{"formula": "trigonal NbAs2S2", "sg": "P-3m1", "xc": "r2SCAN+D3", "ρ_calc [g/cc]": 4.82, "energy above the lowest-energy combination of other phases [meV atom⁻¹]": 37, "electronic density of states at the Fermi level N(EF) [per eV per atom]": 0.47}
{"formula": "ScO(CO2)(OH)", "sg": "C2/m", "xc": "r2SCAN", "ρ_calc [g/cc]": 2.25, "E_coh [eV/atom]": 5.75}
{"formula": "Rb3H2(OH)", "sg": "Cmc21", "xc": "r2SCAN+rVV10", "ρ_calc [g/cc]": 3.17, "energy above the lowest-energy combination of other phases [meV atom⁻¹]": 25, "E_coh [eV/atom]": 2.52}
{"formula": "tetragonal SrAc2O4", "sg": "I-42d", "xc": "r2SCAN", "ρ_calc [g/cc]": 8.61, "energy above the lowest-energy combination of other phases [meV atom⁻¹]": 75, "E_coh [eV/atom]": 6.23}